Calculated properties

[r²SCAN+U+rVV10] KMo2O2Cl7 (C2/c): average atomic basin volume of potassium from Bader analysis = 19.6 Å^3, average atomic basin volume of molybdenum from Bader analysis = 11.7 Å^3, average atomic basin volume of oxygen from Bader analysis = 17.9 Å^3, average atomic basin volume of chlorine from Bader analysis = 30.5 Å^3
[r²SCAN+rVV10] monoclinic Y6Ge2SbTe3 (No. 12): average atomic basin volume of yttrium from Bader analysis = 16.7 Å^3, average atomic basin volume of germanium from Bader analysis = 36.3 Å^3, average atomic basin volume of antimony from Bader analysis = 40.5 Å^3, average atomic basin volume of tellurium from Bader analysis = 41.2 Å^3
[r2SCAN meta-GGA] rhombohedral Ti3PtBe8 (No. 160): average atomic basin volume of titanium from Bader analysis = 10.7 Å^3, average atomic basin volume of platinum from Bader analysis = 27.2 Å^3, average atomic basin volume of beryllium from Bader analysis = 7.9 Å^3
[r2SCAN meta-GGA] cubic MgNiPdGa (No. 216): average atomic basin volume of magnesium from Bader analysis = 5.1 Å^3, average atomic basin volume of nickel from Bader analysis = 15.6 Å^3, average atomic basin volume of palladium from Bader analysis = 20.4 Å^3, average atomic basin volume of gallium from Bader analysis = 14.2 Å^3
[r²SCAN+rVV10] triclinic C3H5N3O4S (No. 2): average atomic basin volume of carbon from Bader analysis = 6.7 Å^3, average atomic basin volume of hydrogen from Bader analysis = 4.2 Å^3, average atomic basin volume of oxygen from Bader analysis = 16.4 Å^3, average atomic basin volume of nitrogen from Bader analysis = 14.4 Å^3, average atomic basin volume of sulfur from Bader analysis = 5.7 Å^3
[r²SCAN+U] orthorhombic PbCuCo2F8 (No. 65): average atomic basin volume of lead from Bader analysis = 20.9 Å^3, average atomic basin volume of copper from Bader analysis = 9.2 Å^3, average atomic basin volume of cobalt from Bader analysis = 9.9 Å^3, average atomic basin volume of fluorine from Bader analysis = 14.2 Å^3
[r²SCAN+rVV10] monoclinic Ag2TaBr8 (No. 10): average atomic basin volume of silver from Bader analysis = 19.1 Å^3, average atomic basin volume of tantalum from Bader analysis = 12.2 Å^3, average atomic basin volume of bromine from Bader analysis = 33.4 Å^3
[r2SCAN meta-GGA] orthorhombic TaNb3Ni2 (No. 42): average atomic basin volume of tantalum from Bader analysis = 17.1 Å^3, average atomic basin volume of niobium from Bader analysis = 15.9 Å^3, average atomic basin volume of nickel from Bader analysis = 14.3 Å^3
[r2SCAN meta-GGA] tetragonal Pd12Zn3As (No. 123): average atomic basin volume of palladium from Bader analysis = 15.5 Å^3, average atomic basin volume of zinc from Bader analysis = 11.2 Å^3, average atomic basin volume of arsenic from Bader analysis = 15.1 Å^3
[r²SCAN+rVV10] α-BiBr: average atomic basin volume of bismuth from Bader analysis = 32.9 Å^3, average atomic basin volume of bromine from Bader analysis = 36.4 Å^3
[r2SCAN meta-GGA] orthorhombic Pd13Ag3 (No. 38): average atomic basin volume of palladium from Bader analysis = 15.4 Å^3, average atomic basin volume of silver from Bader analysis = 14.9 Å^3
[r2SCAN meta-GGA] hexagonal Gd2Fe2I (No. 194): average atomic basin volume of gadolinium from Bader analysis = 20.5 Å^3, average atomic basin volume of iron from Bader analysis = 20.6 Å^3, average atomic basin volume of iodine from Bader analysis = 41.5 Å^3
[r2SCAN meta-GGA] Ba2Pt6BSb (R-3m): average atomic basin volume of barium from Bader analysis = 23.9 Å^3, average atomic basin volume of platinum from Bader analysis = 21.7 Å^3, average atomic basin volume of boron from Bader analysis = 6.4 Å^3, average atomic basin volume of antimony from Bader analysis = 20.3 Å^3
[r2SCAN meta-GGA] monoclinic Sc2HfTiN4 (No. 10): average atomic basin volume of scandium from Bader analysis = 8.7 Å^3, average atomic basin volume of hafnium from Bader analysis = 10.5 Å^3, average atomic basin volume of titanium from Bader analysis = 8.2 Å^3, average atomic basin volume of nitrogen from Bader analysis = 12.8 Å^3
[r2SCAN meta-GGA] Sc4SiCSb (Cmcm): average atomic basin volume of scandium from Bader analysis = 11.7 Å^3, average atomic basin volume of silicon from Bader analysis = 36.8 Å^3, average atomic basin volume of carbon from Bader analysis = 15.9 Å^3, average atomic basin volume of antimony from Bader analysis = 39.6 Å^3
[r²SCAN+rVV10] monoclinic C4H18B12 (No. 15): average atomic basin volume of carbon from Bader analysis = 10.3 Å^3, average atomic basin volume of hydrogen from Bader analysis = 9.7 Å^3, average atomic basin volume of boron from Bader analysis = 5.6 Å^3